Simulation summary

Calculations on the reaction MoO2Cl2 → MoO2Cl* + Cl* at a full inhibitor layer of aniline (bound by aniline → C6H6N* + H*; 4.5 per nm²) on bare C54-phase TiSi2(001) (1.57 nm² cell, gas at 10 Pa) with transition-state theory on optB88-vdW//r2SCAN+rVV10 (remark: not checked against measurements; from a constrained structure, not a true saddle; other bonds change too; the product can fall back, so it assumes a further step that takes 1 s; the slab has a lower form; the top may be a constrained point on the way into the layer; with estimated vibrations) yield a log10 of the net rate per site in s⁻¹ at 250 °C, ignoring competing reactions of -7.2, a log10 of the net rate per site in s⁻¹ at 400 °C, ignoring competing reactions of -8.7 and a log10 of the net rate per site in s⁻¹ at 550 °C, ignoring competing reactions of -9.7. With scalar-relativistic r2SCAN, we obtain for the isolated neutral As–Te diatomic system (lowest electronic state found, classical scattering by the repulsive part of the potential, As striking Te at rest, by laboratory energy) (remark: not checked against measurements) a Sn at 159 eV of 361 eV Å², a Sn at 476 eV of 681 eV Å², a Sn at 1587 eV of 1270 eV Å² and a Sn at 4761 eV of 1990 eV Å². Calculations on CH2CC adsorbed on Al/Rh-terminated RhAl(110) with r2SCAN+rVV10//rev-vdW-DF2 (remark: the same calculation in rev-vdW-DF2 missed its lab check) yield a ΔE_form (ref. CH4(g) and H2(g)) of 4.76 eV. With hybrid DFT (HSE06), we obtain for interstitial H in amorphous In-Ga-Zn oxide (In:Ga:Zn = 10:1:1) (mean over samples) (remark: a learned potential made the glass; the activation energy is too high, to judge by measurements) a long-range migration barrier from the lowest-energy site, charge state +1 of 1.54 eV. With B3LYP-D4/C-PCM, we obtain for the second transition state in the aqueous cleavage of the Si-Si bond of SiHF-Si on an edge of a ten-atom cage cut from silicon and capped with H, as on a (100) face (a cluster model of silicon) by HF (3 further explicit waters, etchant at 1 mol/L, associative path; at this point: Si-Si breaks) a Si–Si distance to the leaving group of 2.942 Å and an imaginary frequency magnitude of 40 1/cm. With ωB97M-V/C-PCM//B3LYP-D4, we obtain for the aqueous reaction SiH2(SiH3)-OH + H3PO4 (Si–O cleavage, silicon cluster model) (3 further explicit waters, etchant at 1 mol/L, associative path) (remark: this method missed its lab check) a G(reactant complex) − G(separated reactants) at 25 °C of 18.9 kJ mol⁻¹, a ΔG at 25 °C from the separated reactants to the first transition state (Si–O bond formation with hydrogen transfer) of 53.4 kJ mol⁻¹ and a ΔG of the product complex vs. separated reactants (25 °C) of 7.2 kJ mol⁻¹. Calculations on Au diffusing by the vacancy mechanism in Ti2N in P4_2/mnm, No. 136 (on Ti's site, paired with a vacancy of Ti) with RPBE on r2SCAN geometries (remark: not checked against measurements; activation energies built on it missed their lab check) yield a diffusion barrier along [001] of 2.19 eV, an upper bound on the 3D migration barrier of 2.52 eV and a highest transition-state energy among the impurity hops, referenced to the ground-state impurity–vacancy complex of 0.82 eV. With RPBE//rev-vdW-DF2, we obtain for AlF3 adsorbed on Al/Ir-terminated IrAl(110) (remark: the same calculation in rev-vdW-DF2 missed its lab check) a binding energy to the surface (negative if bound) of -1.54 eV and a formation energy, ΔE_form, using solid Al, HF gas and H2 gas as references of -5.05 eV.